Crystal & System & Theory & Remark & ΔE$_{rxn}$ per molecule (vs uncoated surface + gas, negative if favourable) [eV] \\
\hline
Cu(111) (clean surface) & ordered monolayer of the thiol C10H5F17S (R-SH → RS* + ½ H2, R = 1H,1H,2H,2H-perfluorodecyl), 3.64 molecules per nm², 2 per cell & BEEF-vdW on rev-vdW-DF2 geometries & not checked against measurements; without the metal adatoms that real thiolates bind & -1.63 \\